First-principles data

| Formula | Functional | Remark | Cu monovacancy formation energy [eV] | Cu self-interstitial formation energy [eV] |
|---|---|---|---|---|
| Cu self-diffusion along the Σ7 (111) twist grain boundary in fcc Cu | RPBE | the same calculation in r2SCAN missed its lab check | 0.63 | 2.09 |